DFT results

formula	symmetry	case	functional	remark	result
cubic molybdenum (Mo)	Im-3m	interstitial Br atom (Br_i), energetically most favorable site, gaseous Br2 as the Br reservoir	PBEsol on rescaled r2SCAN geometries	not checked against measurements; the small cell strains the interstitial, raising its energy	solution energy E_sol excluding zero-point energy 8.04 eV; solution energy including r2SCAN zero-point energy 8.08 eV
OH-terminated α-cristobalite SiO2(101), 4.9 single SiOH/nm²	-	reaction O-Hf(C5H5)(NMe2)2* + H2 → O-HfH(C5H5)(NMe2)* + HNMe2 (co-reactant's ligand exchange; following O-H* + HfCp(NMe2)3 → O-Hf(C5H5)(NMe2)2* + HNMe2; the grafted Hf is bonded to one O of the surface), 1.63 nm² slab cell	r2SCAN+rVV10	-	transition-state Bader charge of the reacting Hf atom 2.43 e; transition-state Bader charge of the reacting N atom -1.22 e
the sixth transition state in the aqueous cleavage of the Si-N bond of Si(NH2)2F-N(SiH3)2 (a cluster model of silicon nitride) by water	-	3 further explicit waters, in pure water, associative path; at this point: H transfer	B3LYP-D4/C-PCM	-	length of the Si–N bond to the leaving group 2.032 angstrom; abs(ν_imag) 1008 cm-1
low-density amorphous InGaZnO4 (5.53 g/cm³)	-	Ga atom (bonded to 4 O; 3.61 Å from the defect) at interstitial H (charge -1; as a hydroxyl; nearest metals Zn at 2.4 Å, Zn at 2.5 Å, Zn at 2.6 Å, In at 3.3 Å and Ga at 3.4 Å)	LAK on r2SCAN geometries	such values missed their lab check; a learned potential made the glass; it may ionize in a larger cell; metals trap two of the electrons, and in HSE06 such forms are almost never as stable as charge +1; includes a lasting rearrangement of the glass	⁷¹Ga quadrupolar coupling constant C_Q -9.4 MHz
unsupported 8-cation-layer (011) slab cleaved from ferroelectric o-HfO2 (Pca21)	-	polarization along c, per 37 Å² cell: 3 H2O on each side, 1 H⁺ removed from the positive side and added to the negative side	one-shot HSE06 on r2SCAN+rVV10 orbitals and geometries	not checked against measurements; some molecules are loosely bound and turn easily; sensitive to the arrangement of H; the k-mesh can miss a band edge	ionization energy at the positive polar face 7.28 eV; ionisation potential at the negatively polarised face 7.36 eV; EA (positive polar face) 1.00 eV; χ (P⁻ surface) 1.08 eV; computed VBM–CBM gap (counting any surface states) 6.28 eV
gas-phase DEA reaction Si(SiH3)Cl + e⁻ → Si(SiH3)⁻ + Cl	-	-	PBE0-D3(BJ)//ωB97X-D3(BJ)	not checked against measurements	thermodynamic energy threshold E_thr at 0 K 2.44 eV
(2×1)-reconstructed Si(001) slab with the remaining surface sites capped by Cl atoms	-	reaction CH3* + H* → CH4(g) (recombinative desorption) at the two atoms of one dimer (Ge-CH3 and Ge-H), periodic cell with a 2.36 nm² cross section	r2SCAN+rVV10	-	zero-point correction to the activation barrier -0.11 eV; zero-point correction to the reaction energy (to the separated products) 0.00 eV
the gas-phase reaction SbCl2(OH) → SbCl2 + OH	-	-	a collision-limit estimate on r2SCAN-D4//PBE0-D3(BJ)	not checked against measurements	upper bound on log10(k∞/s⁻¹) at 200 °C -20.6; upper bound on log10(k∞/s⁻¹) at 300 °C -14.0; upper bound on log10(k∞/s⁻¹) at 400 °C -9.3
oxygen vacancy in amorphous In–Ga–Zn–O (In:Ga:Zn = 1:1:2)	-	mean value over samples	HISS + transition-state theory with r2SCAN prefactors	a learned potential made the glass; not checked against measurements	log10 D (cm²/s) at 100 °C, E_F at the CBM, with trapping in charge state 0 -26.6; log10 D (cm²/s) at 200 °C, E_F at the CBM, with trapping in charge state 0 -21.0; log10 D (cm²/s) at 300 °C, E_F at the CBM, with trapping in charge state 0 -17.4; log10 D (cm²/s) at 400 °C, E_F at the CBM, with trapping in charge state 0 -14.8
the gas-phase ion-pair formation e⁻ + AcOEt → CH3C(O)OCH2⁺ + CH3⁻ + e⁻	-	parent molecule: ethyl acetate	ωB97M-V//ωB97X-D3(BJ)	not checked against measurements	thermodynamic energy threshold E_thr at 0 K 10.89 eV
aqueous equilibrium [VOF4]²⁻ + F⁻ ⇌ [VOF5]³⁻	-	-	PBE0-D3(BJ)/SMD//B3LYP-D4 with no outer waters	the same calculation in ωB97M-V/SMD missed its lab check; the method's mean absolute error on like measurements is 8.8 log units	decadic logarithm of the complexation constant at 25 °C -2.5
ruthenium interstitial in amorphous La2O3	-	charge state q = -1, electron chemical potential at midgap, average over the cells' most stable sites	DD-PBE0 on r2SCAN geometries	not checked against measurements; a learned potential made the glass; charge or spin leaves the guest in some cells; the glass settled further in some cells	solution energy relative to a free Ru atom -1.77 eV